Calculated properties

r2SCAN predicts that Cu2 Hg1 S4 Ti1 in I-42m has a lowest optical phonon at the zone centre (negative if imaginary) of 43.62 cm⁻¹.
r2SCAN predicts that C1 N1 Si2 Zr4 in P-3m1 ((0001) plane strained biaxially by -2.25%) has a volume of 15 Å³/atom.